Calculated properties

* reaction Mo((CH3)3CN)2* → Mo(CH3C(CH2)(CH3)N)((CH3)3CN)* + H* on Mo(111): harmonic transition-state theory on optB88-vdW//rev-vdW-DF2 (remark: the same calculation in rev-vdW-DF2 missed its lab check on barriers) log10 of the forward rate constant in s⁻¹ (200 °C) 6.0, log10 of the forward rate constant in s⁻¹ (300 °C) 7.2, log10 of the forward rate constant in s⁻¹ (400 °C) 8.1, log10 of the backward rate constant in s⁻¹ (300 °C, per site at unit coverages) 4.9